At the r2SCAN level, LaNi3Cu2 [P6/mmm] shows an e-ph resistivity at 300 K (I ∥ ab) of 24.31 micro-ohm cm, a c-axis resistivity due to electron-phonon scattering at 300 K of 11.69 micro-ohm cm, an electron-phonon coupling strength λ of 0.218 and a mean free path le of conduction electrons at 300 K of 8.595 nm.
According to PBEsol, Ti3Mg5 [Pmmm, no. 47] (on the lattice of Ti3In5) has a net magnetic moment μ of 0.18 μ_B/atom.
At the PET-OMAD-S (machine-learned potential) level, NbRuMo2 [F-43m, no. 216] shows a longitudinal wave velocity of the polycrystalline aggregate of 5.908 km/s, a polycrystalline shear wave velocity of 2.882 km/s and a θD from elastic constants of 387.8 K.
At the vdW-DF3-opt2 level, Sc3Te2Se [P-3m1, no. 164] (-4.5% uniaxial strain along [0001]) shows a volume of 23.0 Å3/atom.
At the LAK level, CsInS2 [R-3m, no. 166] shows a theoretical minimum direct band gap of 2.679 eV.
At the HSE06 level, Al2STe2 [Imm2, no. 44] shows a theoretical VBM–CBM gap of 3.24 eV.
According to PBEsol, WSiC2 [P63mc] has a C33 of 487.4 GPa, a C44 of 83.00 GPa, a Poisson's ratio (Voigt–Reuss–Hill average) of 0.290, a longitudinal wave velocity of the polycrystalline aggregate of 6.763 km/s, a polycrystalline shear wave velocity of 3.678 km/s and a θD from elastic constants of 540.7 K.
According to optB88-vdW, Co2Al2Ge [P-3m1, no. 164] has an average DOS within approximately ±0.2 eV of the Fermi level of 0.643 states/eV per atom.
At the PBEsol level, Ba4SeTe3 [Pmmm, no. 47] (-2.4% biaxial strain in the (001) plane) (remark: without LO-TO splitting) shows a highest-frequency Γ mode without LO–TO splitting of 130 cm^-1.
At the HSE06 level, HfNbV2C4 [P2/m] (on the lattice of HfNbTi2C4) shows an average DOS within approximately ±0.2 eV of the Fermi level of 0.378 states/eV per atom.
At the r2SCAN level, Zr5Co [P4/mmm] (+1.5% shear strain between [100] and [001]) shows an average nearest-neighbour interatomic distance of 2.943 Å, a d_min(Zr–first shell) of 2.729 Å and a maximum distance from Zr to its first-shell neighbors of 3.227 Å.
At the LDA level, FePt2Ni [P4/mmm, no. 123] shows an average DOS within approximately ±0.2 eV of the Fermi level of 1.075 states/eV per atom, a mean carrier speed at the Fermi energy of 2.756 10⁵ m/s, a spin polarisation of the electronic states near the Fermi level of -56.49 % and a highest spin moment of any atom of 2.901 μB.
At the vdW-DF2 level, CIN [R3m, no. 160] (at 3 GPa) shows a volume of 22.7 Å3/atom.
At the r2SCAN level, CaCoPtO6 [P312, no. 149] shows a net magnetic moment μ of 0.33 μ_B/atom.
At the HSE06 level, cubic antiperovskite Ca3GeO [Pm-3m, no. 221] (-0.75% uniaxial strain along [001]) shows a density of 3.321 g/cc, an average nearest-neighbour interatomic distance of 2.546 Å, a d_min(O–first shell) of 2.341 Å, a maximum distance from O to its first-shell neighbors of 2.361 Å and an average strain perpendicular to the loading direction of 0.125 %.
According to r2SCAN+D4, BiPO4 [Cmcm, no. 63] (at 8 GPa) has a total (electronic + ionic) dielectric constant of 25.5.
At the PET-OMat-S (machine-learned potential) level, Ca2Rh3Ni [R-3m] (+1% uniaxial strain along [1-100]) (remark: without LO-TO splitting) shows a highest-frequency Γ mode without LO–TO splitting of 250 cm^-1.
At the HSE06 level, Ta2PtAl3 [P3m1, no. 156] shows a lowest optical-branch frequency at the BZ center (negative for an imaginary mode) of -64.99 cm^-1.
According to PBEsol, SrCaMg4Zn2Sn2 [Amm2, no. 38] has an E_form of -0.33 eV atom⁻¹.
According to PBEsol, HfAg [P2_1/m, no. 11] (on the lattice of HfPd) (remark: doubtful: it relaxed to a cell whose proportions differ from the given one's by over 8%) has an average DOS within approximately ±0.2 eV of the Fermi level of 0.951 states/eV per atom, a mean carrier speed at the Fermi energy of 2.707 10⁵ m/s, a direction-averaged ωp of 3.730 eV and an orientation-averaged ρλ product of 13.19 10⁻¹⁶ Ω m².
At the HSE06+BSE level, BaHfAs2O8 [P-3, no. 147] shows a binding energy Eb of the lowest-energy direct exciton of 1.117 eV, an excitation energy of the lowest-lying bright excitonic state of 5.053 eV and a BSE refractive index at 589 nm of 1.859.
At the PBEsol level, In2Ga3NAs4 [R3m, no. 160] (+3% biaxial strain in the (0001) plane, other dimensions held) shows a theoretical VBM–CBM gap of 0.00 eV.
At the r2SCAN level, Sr2PtAgN [P4/mmm, no. 123] shows an electrical resistivity at 300 K of 11.4 micro-ohm cm.
At the HSE06 level, GeSb3 [R-3m, no. 166] shows a volume of 28.4 Å3/atom.